Calculated properties

rhombohedral Cd$_4$Te$_3$Se (R3m), neutral Cd vacancy (site 2 of 2), under -3% of biaxial strain in the (111) plane, 32-atom cell, from the pure elements
functional: PW91
remark: doubtful: it includes the strain energy of another functional's geometry
formation energy: 1.02 eV

6H-silicon carbide (P6$_3$mc), neutral C vacancy (site 2 of 3), 48-atom cell, Si-rich
functional: PET-OMat-S+D3(BJ) (machine-learned potential)
formation energy: 3.03 eV

monoclinic Si$_2$GeN$_4$ (P2$_1$/m), neutral Si vacancy (site 2 of 2), 28-atom cell, from the pure elements
functional: GGA-PBE
formation energy: 11.27 eV

m-zirconia, neutral O vacancy (4-fold site), 24-atom cell, Zr-rich
functional: GGA-PBE
formation energy: 0.81 eV

trigonal WMoAl$_{10}$ (P312), neutral Al vacancy (site 4 of 5), 36-atom cell, from the pure elements
functional: PET-OMAD-S (machine-learned potential)
formation energy: 1.53 eV

tetragonal Hf$_2$GeSiO$_8$ (I$\bar{4}$), neutral antisite Si on the Hf sublattice (site 2 of 2), 24-atom cell, from the pure elements
functional: SevenNet-l3i5 (machine-learned potential)
formation energy: 6.64 eV

monoclinic ZrTiS$_4$ (P2$_1$/m), neutral S vacancy (next to 1 Ti and 2 Zr), 24-atom cell, from the pure elements
functional: GGA-PBE
remark: doubtful: it includes the strain energy of another functional's geometry
formation energy: 1.87 eV

trigonal CdZnTe$_2$ (P3m1), neutral H interstitial defect, 36-atom cell, from the pure elements
functional: r²SCAN
remark: doubtful
formation energy: 2.19 eV

tetragonal K$_2$TaNbO$_6$ (P4/mmm), neutral O vacancy (next to 1 Nb and 1 Ta), 30-atom cell, from the pure elements
functional: LDA
formation energy: 6.03 eV

tetragonal Li$_4$NF (I4$_1$/a), neutral interstitial F, 24-atom cell, from the pure elements
functional: PBE+D3(BJ)
remark: doubtful: it includes the strain energy of another functional's geometry
formation energy: -3.45 eV

orthorhombic Sn$_2$GeSiO$_8$ (Cmm2), neutral antisite Si on the Sn sublattice (site 2 of 2), 24-atom cell, from the pure elements
functional: PBE+D3
remark: doubtful: it includes the strain energy of another functional's geometry
formation energy: -2.28 eV

Zr5Al2C3 (R-3m), neutral Al vacancy, 30-atom cell, from the pure elements
functional: PET-OMat-S (machine-learned potential)
formation energy: 2.18 eV

trigonal In$_2$GaTe$_2$Se (P3m1), neutral antisite Te on the Ga sublattice, 24-atom cell, from the pure elements
functional: LDA
remark: doubtful: it includes the strain energy of another functional's geometry
formation energy: 0.81 eV

rhombohedral ZnInAlS$_4$ (R3m), neutral antisite In on the Zn sublattice, 28-atom cell, from the pure elements
functional: PBE+D3
remark: doubtful: it includes the strain energy of another functional's geometry
formation energy: 0.97 eV

L12 trinickel silicide, neutral B interstitial defect, 32-atom cell, Si-rich
functional: TPSS
remark: doubtful: it includes the strain energy of another functional's geometry
formation energy: 0.85 eV

triclinic Pb$_5$SnS$_4$Se$_2$ (P$\bar{1}$), neutral S vacancy (next to 4 Pb and 2 Sn), 24-atom cell, from the pure elements
functional: PET-OMAD-S (machine-learned potential)
formation energy: 2.15 eV

CoNi3Si8 (Pm-3m), neutral Si vacancy, 24-atom cell, from the pure elements
functional: MACE-MPA-0 (machine-learned potential)
formation energy: 1.14 eV

rhombohedral AlB$_5$N$_6$ (R3), neutral B vacancy (site 1 of 3), 48-atom cell, from the pure elements
functional: PET-OMat-S (machine-learned potential)
formation energy: 7.42 eV

SrScIr4 (F-43m), neutral Sr vacancy, 24-atom cell, from the pure elements
functional: SevenNet-0 (machine-learned potential)
formation energy: 2.50 eV

orthorhombic dicobalt silicide, neutral Co vacancy (site 1 of 2), 24-atom cell, Si-rich
functional: MACE-MPA-0 (machine-learned potential)
formation energy: 0.57 eV

tetragonal Zn$_4$SeTe$_3$ (P$\bar{4}$m2), neutral Se vacancy, 32-atom cell, from the pure elements
functional: LDA
remark: doubtful: it includes the strain energy of another functional's geometry
formation energy: 3.56 eV

orthorhombic MgCuP (Pnma), neutral Cu vacancy, 24-atom cell, from the pure elements
functional: optB88-vdW
remark: doubtful: it includes the strain energy of another functional's geometry
formation energy: 0.18 eV

orthorhombic TaNbN$_2$ (Pmm2), neutral Ta vacancy, 32-atom cell, from the pure elements
functional: AM05
remark: doubtful: it includes the strain energy of another functional's geometry
formation energy: 4.21 eV

TaNbP2 (Cm), neutral P vacancy (site 4 of 6), 36-atom cell, from the pure elements
functional: PET-OMAD-S (machine-learned potential)
formation energy: 4.29 eV

Cd3HgSe4 (R3m), neutral Hg vacancy, 32-atom cell, from the pure elements
functional: rev-vdW-DF2
remark: doubtful: it includes the strain energy of another functional's geometry
formation energy: 1.57 eV

rhombohedral Li$_2$MgMn$_3$O$_8$ (R$\bar{3}$m), neutral Li vacancy, 28-atom cell, from the pure elements
functional: r²SCAN
remark: doubtful: it includes the strain energy of another functional's geometry
formation energy: 5.58 eV

hexagonal molybdenum disilicide, neutral Mo vacancy, 27-atom cell, Mo-rich
functional: GGA-PBEsol
formation energy: 3.20 eV

orthorhombic NbWMo$_2$Se$_8$ (Pmm2), neutral Mo vacancy (site 2 of 2), 24-atom cell, from the pure elements
functional: vdW-DF
remark: doubtful: it includes the strain energy of another functional's geometry
formation energy: 4.33 eV

orthorhombic WMo$_3$S$_8$ (Pmm2), neutral Mo vacancy (site 2 of 3), 24-atom cell, from the pure elements
functional: PBE+D3(BJ)
formation energy: 6.75 eV

NaInW2O8 (P2), neutral O vacancy (site 3 of 4), 24-atom cell, from the pure elements
functional: GGA-PBE
remark: doubtful: it includes the strain energy of another functional's geometry
formation energy: 3.67 eV

CuCrS2 (R3m), neutral H interstitial, 28-atom cell, from the pure elements
functional: WC
remark: doubtful: it includes the strain energy of another functional's geometry
formation energy: 0.63 eV

cubic perovskite SrTaO3 (Pm-3m), neutral Sr-on-Ta antisite, 40-atom cell, from the pure elements
functional: r²SCAN
formation energy: 1.47 eV